According to B3LYP, a neutral As vacancy (next to 4 In) in In5GaP4As2 [P1] (24-atom cell) (remark: doubtful) has a total spin moment per cell of 0.499 Bohr magnetons and a maximum site-projected spin moment of 0.060 Bohr magnetons.
According to PBE, a V_{Zn}⁰ center in orthorhombic SnZnCdO4 [Pmma, orthorhombic] (28 atoms/cell) has a total spin moment per cell of 2.001 Bohr magnetons and a maximum site-projected spin moment of 0.434 Bohr magnetons.
At the r2SCAN level, Fe substituting for Mn in rutile MnF2 [P42/mnm] (1 in 8) shows a total spin moment per cell of 1 Bohr magnetons and a maximum site-projected spin moment of 4.603 Bohr magnetons.
According to r2SCAN, a Li_{i}⁰ center in rhombohedral yttria [R-3c, rhombohedral] (30 atoms/cell) has a total spin moment per cell of 1 Bohr magnetons and a maximum site-projected spin moment of 0.078 Bohr magnetons.